Simulation summary

Formula, Symmetry, System, Theory, Remark, Result
aluminum arsenide, "F-43m, no. 216", "in compression along [111], other stresses relaxed", r²SCAN, past the first instability in r2SCAN, volumetric strain (expansion positive) under 20% compressive strain -11.4 %; volumetric strain (expansion positive) under 22% compressive strain -12.6 %; volumetric strain (expansion positive) under 23.1% compressive strain -13.3 %; volumetric strain (expansion positive) under 24% compressive strain -13.7 %; volumetric strain (expansion positive) under 25% compressive strain -14.2 %; volumetric strain (expansion positive) under 26% compressive strain -14.7 %
niobium nitride, "Fm-3m, no. 225", "in compression along [110], other stresses relaxed", r²SCAN, "in r2SCAN the structure is unstable, or nearly so, even before it's strained", volumetric strain (expansion positive) under 7% compressive strain -1.2 %; volumetric strain (expansion positive) under 8% compressive strain -1.0 %
yttrium oxide, "Ia-3, no. 206", "bixbyite-type structure, in tension along [100], other stresses relaxed", r²SCAN, past the first instability in r2SCAN, dilatation at 24.4% applied strain in tension 10.4 %; dilatation at 25% applied strain in tension 10.0 %
scandium trialuminide, "Pm-3m, no. 221", "L12 structure, in tension along [211], other stresses relaxed", r²SCAN, past the first instability in r2SCAN, dilatation at 17.5% applied strain in tension 11.7 %; dilatation at 20% applied strain in tension 13.3 %; dilatation at 22.5% applied strain in tension 14.9 %; dilatation at 25% applied strain in tension 16.4 %; dilatation at 27.5% applied strain in tension 17.7 %
niobium, "Im-3m, no. 229", "in tension along [111], other stresses relaxed", r²SCAN, -, dilatation at 25% applied strain in tension 8.5 %; dilatation at 27.5% applied strain in tension 9.7 %
cobalt, "P6₃/mmc, no. 194", "in uniaxial strain normal to (10-10), lateral lattice held", PBEsol, -, dilatation at 1.2% applied strain in tension 1.2 %; dilatation at 3% applied strain in tension 3.0 %; dilatation at 6% applied strain in tension 6.0 %; dilatation at 9% applied strain in tension 9.0 %; dilatation at 12% applied strain in tension 12.0 %
ruthenium, "P6₃/mmc, no. 194", "ordered alloy formed by replacing 1 out of every 16 Ru atoms with As, neutral Ru15As cell of symmetry P-6m2, in tension along [0001], other stresses relaxed", r²SCAN, "run without spin, though a magnetic state lies lower at the highest stress", dilatation at 11.1% applied strain in tension 6.4 %; dilatation at 12.5% applied strain in tension 7.1 %; dilatation at 15% applied strain in tension 8.5 %
rhodium aluminide, "Pm-3m, no. 221", "in shear on (110) along [001], other stresses relaxed", r²SCAN, past the first instability in r2SCAN, shear-induced dilatation at 21% shear strain 2.9 %; shear-induced dilatation at 24.5% shear strain 3.8 %; shear-induced dilatation at 28% shear strain 4.7 %; shear-induced dilatation at 31.5% shear strain 5.6 %; shear-induced dilatation at 35% shear strain 6.6 %
gallium oxide, "R-3c, no. 167", "corundum-type structure, in tension along [10-10], other stresses relaxed", r²SCAN, -, dilatation at 12.5% applied strain in tension 5.7 %
CuBe, "Pm-3m, no. 221", "in shear on (112) along [-1-11], other stresses relaxed", r²SCAN, the structure may change to another form before the highest stress, shear-induced dilatation at 24.5% shear strain 1.3 %; shear-induced dilatation at 26.2% shear strain 1.4 %; shear-induced dilatation at 28% shear strain 1.6 %; shear-induced dilatation at 28.6% shear strain 1.6 %; shear-induced dilatation at 29.2% shear strain 1.6 %; shear-induced dilatation at 30.3% shear strain 1.7 %
aluminum nitride, "P6₃mc, no. 186", "ordered alloy formed by replacing 1 out of every 4 Al atoms with B, wurtzite structure, neutral Al3BN4 cell of symmetry Cm, B fills whole (0001) planes, in shear on (10-10) along [-12-10], other stresses relaxed", r²SCAN, "the cell distorts with no load, and only one orientation of that was followed; B has broken a bond, so the cell is no longer wurtzite", shear-induced dilatation at 1.4% shear strain 0.0 %; shear-induced dilatation at 3.5% shear strain 0.0 %; shear-induced dilatation at 7% shear strain -0.1 %; shear-induced dilatation at 10.5% shear strain -0.3 %; shear-induced dilatation at 14% shear strain -0.5 %; shear-induced dilatation at 17.5% shear strain -1.0 %
Cu, Fm-3m, "ordered alloy with Ca on 1 of 16 Cu sites, neutral Cu15Ca cell of symmetry Im-3m, in tension along [110], other stresses relaxed", r²SCAN, -, dilatation at 1% applied strain in tension 0.3 %; dilatation at 2.5% applied strain in tension 0.6 %; dilatation at 3.8% applied strain in tension 0.9 %; dilatation at 4.4% applied strain in tension 1.0 %; dilatation at 5% applied strain in tension 1.1 %; dilatation at 6.1% applied strain in tension 1.2 %